Calculated properties

According to DFT-HSE06, LiAlC2O6 in R-3 has a calculated Eg^dir of 7.35 eV.
At the r²SCAN+rVV10 level, AlMn2N3 in Cm shows an enthalpy of formation of -0.9 eV/atom.